Relaxed structures from a DFT study of C on O's site next to interstitial Cu in HfO2 (P21/c); on the O site with 4 Hf at a mean 2.20 Å

They can include metastable forms, forms that only their symmetry keeps from distorting, and reference structures, such as a clean host or a free molecule. Many lattices were held, and may come from another functional. Learned potentials proposed many of the starting structures, and made any amorphous part.

A supercell with the defect (1 C, 1 Cu, 48 Hf and 95 O atoms, net moment 1 μB), relaxed in HSE06:
145
Lattice="-4.2489 10.3633 -5.2169 4.2489 10.3633 5.2169 11.0918 -5.1816 -5.2374" pbc="T T T"
Hf 7.654 5.475 -8.815
O 6.112 6.564 -7.886
O 6.625 3.871 -7.653
O 6.652 9.044 -7.724
O 8.484 0.894 -7.063
O 8.486 11.239 -7.051
O 3.342 6.034 -7.016
O 8.473 6.067 -6.959
Hf 5.079 10.156 -6.753
Hf 5.06 4.965 -6.716
Hf 7.305 2.385 -6.314
Hf 2.198 7.542 -6.301
Hf 7.28 7.579 -6.273
O -1.097 8.548 -6.13
O 8.991 -1.673 -6.021
O 3.898 3.458 -6.01
O 9.026 3.465 -6.033
O 3.92 8.63 -6.034
O 9.01 8.641 -6.019
O 10.846 1.27 -5.354
O 10.838 11.546 -5.36
O 10.745 -3.815 -5.325
O 5.742 1.266 -5.35
O 0.632 6.423 -5.332
O 5.728 6.436 -5.306
O 10.857 6.434 -5.342
O 0.636 11.611 -5.345
O 5.735 11.622 -5.346
O 6.205 3.926 -5.085
O 1.119 9.107 -5.121
O 6.214 9.115 -5.113
O 8.053 1.734 -4.431
O 2.932 6.901 -4.414
O 8.025 6.929 -4.385
O -2.211 12.107 -4.395
O 2.934 12.088 -4.419
O 8.044 12.083 -4.447
Hf 9.773 2.817 -4.151
Hf 9.747 -2.354 -4.143
Hf 4.649 2.81 -4.138
Hf -0.473 7.982 -4.14
Hf 4.651 7.987 -4.137
Hf 9.767 7.984 -4.141
Hf -0.47 13.164 -4.139
Hf 4.664 13.161 -4.149
Hf 9.783 13.206 -4.143
Hf 6.895 0.226 -3.732
Hf 11.981 0.225 -3.709
Hf 1.754 5.396 -3.696
Hf 6.87 5.397 -3.686
Hf 11.988 5.398 -3.709
Hf 1.757 10.58 -3.696
Hf 6.886 10.589 -3.709
Hf 11.979 10.575 -3.721
Hf 6.875 15.76 -3.701
O 8.598 -0.83 -3.426
O 3.471 4.308 -3.412
O 8.595 4.319 -3.425
O -1.641 9.504 -3.402
O 3.476 9.496 -3.426
O 8.602 9.506 -3.428
O 3.494 14.666 -3.44
O 8.582 14.68 -3.396
O 5.329 1.328 -2.744
O 10.42 1.345 -2.736
O 0.184 6.523 -2.733
O 5.299 6.513 -2.717
O 10.418 6.518 -2.733
O 0.186 11.692 -2.726
O 5.31 11.693 -2.732
O 10.432 11.71 -2.742
O 5.3 16.876 -2.732
O 5.839 -1.352 -2.531
O 0.657 3.85 -2.493
O 5.775 3.841 -2.493
O 10.905 3.854 -2.516
O 0.675 9.025 -2.509
O 5.787 9.022 -2.519
O 10.9 9.032 -2.517
O 0.667 14.19 -2.508
O 5.79 14.2 -2.506
O 2.59 0.917 -1.831
O 7.602 0.863 -1.812
O 2.489 6.048 -1.811
O 7.607 6.031 -1.796
O 12.732 6.079 -1.831
O 2.499 11.225 -1.815
O 7.616 11.236 -1.818
O 2.5 16.334 -1.828
Hf 4.361 -0.22 -1.588
Hf -0.909 4.981 -1.528
Hf 4.208 4.963 -1.528
Hf 9.341 4.966 -1.539
Hf -0.897 10.148 -1.525
Hf 4.222 10.145 -1.55
Hf 9.336 10.154 -1.545
Hf -0.91 15.294 -1.531
Hf 4.23 15.315 -1.538
Hf 1.283 2.409 -1.059
Hf 6.455 2.385 -1.085
Hf 11.566 2.376 -1.095
Hf 1.321 7.561 -1.091
Hf 6.441 7.554 -1.1
Hf 11.553 7.567 -1.096
Hf 1.329 12.732 -1.083
Hf 6.438 12.736 -1.093
Hf 1.266 17.812 -1.138
O 3.026 3.465 -0.798
O 8.17 3.451 -0.821
O 13.25 3.498 -0.812
O 3.047 8.64 -0.817
O 8.166 8.632 -0.83
O 3.06 13.801 -0.81
Cu 1.815 -0.372 -0.655
O 4.874 6.434 -0.122
O 9.984 6.442 -0.129
O 4.88 11.61 -0.122
O 5.345 3.916 0.103
O 10.467 3.932 0.099
O 0.235 3.951 0.107
O 0.247 9.11 0.107
O 5.365 9.111 0.066
O 10.461 9.119 0.087
O 0.249 14.256 0.112
O 5.356 14.277 0.113
C 0.351 19.485 0.131
O 2.064 6.904 0.794
O 7.172 6.912 0.8
O 12.268 6.93 0.808
O 2.084 12.07 0.798
O 7.186 12.078 0.791
O 2.078 17.242 0.76
Hf 3.788 7.98 1.054
Hf 8.903 7.977 1.056
Hf 3.786 13.167 1.079
Hf 6.02 5.374 1.506
Hf 6.018 10.565 1.47
O 2.6 4.299 1.803
O 2.614 9.49 1.807
O 7.764 9.517 1.774
O 2.608 14.666 1.805
O 4.428 6.477 2.474
O 4.488 11.686 2.498
O 4.938 8.976 2.62
Hf 3.351 10.159 3.681
